First-principles data

| Compound | Space group | Theory | Remark | Result | experiment |
|---|---|---|---|---|---|
| GaNbO4 (gallium orthoniobate) | I-4 | r²SCAN+rVV10 | - | pressure derivative of the band gap 84.9 meV/GPa; computed V(dE_g/dV) -0.42 eV; bulk modulus −V(∂P/∂V) 4.9 GPa | - |
| CaWO4 | P2/c | r2SCAN | - | pressure derivative of the band gap -48.2 meV/GPa; computed V(dE_g/dV) 3.04 eV; computed direct band gap deformation potential ∂Eg,dir/∂ln V 2.15 eV | CaWO4 (scheelite, I41/a): pressure slope of the gap -2.1 meV/GPa (direct gap) |
| alpha-cristobalite beryllium difluoride | - | r2SCAN | - | pressure derivative of the band gap 337 meV/GPa | - |
| HoVO3 | P2_1/c | r²SCAN+U | 4f levels left out; 4f moments left out | pressure derivative of the band gap -4.9 meV/GPa; computed V(dE_g/dV) 1.00 eV; computed direct band gap deformation potential ∂Eg,dir/∂ln V 0.76 eV; slope of ln(magnetic moment) vs. ln(volume) 0.27; bulk modulus −V(∂P/∂V) 203 GPa | - |
| GeTe2 (germanium ditelluride) | I-42d | r²SCAN+rVV10 | - | pressure derivative of the band gap -433 meV/GPa | - |
| Mn(CO3)(O2) | P1 | r²SCAN+U+rVV10 | - | pressure derivative of the band gap -44.8 meV/GPa; computed V(dE_g/dV) 0.92 eV; slope of ln(magnetic moment) vs. ln(volume) 0.20; bulk modulus −V(∂P/∂V) 20.5 GPa | - |